DFT results

According to r²SCAN, Te on the Sb site (Te_Sb) (site 2 of 3) in InGa3AsSb3 in Pm (site fraction 1/12) has a unit-cell edge length a of 7.100 Å, a b-axis lattice constant of 4.345 Å, a cell parameter along the c axis of 7.529 Å, an avg. dopant–NN distance (4 neighbors) of 2.797 Å and a relative change in volume per atom of 0.806 %.
At the r²SCAN level, GaAl4P2Sb3 in Cm shows a unit-cell edge length a of 7.202 Å, a b-axis lattice constant of 20.79 Å and a cell parameter along the c axis of 4.155 Å.
According to HSE06, α-cristobalite GeO2 in P41212 has a unit-cell edge length a of 5.093 Å, a cell parameter along the c axis of 7.224 Å, a theoretical density of 3.708 g/cm3, a mean nearest-neighbour distance of 1.738 Å and a shortest nearest-neighbor distance of 1.738 Å. In the lab, it shows a = 4.99, c = 7.06 Å (α-cristobalite type). In the lab, GeO2 (amorphous, vitreous) shows a density of 3.637 g/cm³ (298 K).
According to HSE06, Te on the S site (Te_S) (5-fold site) in SrSnS3 in Cmcm (site fraction 1/18) has a unit-cell edge length a of 3.848 Å, a b-axis lattice constant of 12.81 Å, a cell parameter along the c axis of 9.554 Å, an avg. dopant–NN distance (2 neighbors) of 2.850 Å and a relative change in volume per atom of 2.654 %.